{"formula": "LaMgGaTe₄", "sg": "Pnma", "xc": "r2SCAN+rVV10", "shear modulus G [GPa]": 11, "elastic modulus [GPa]": 31}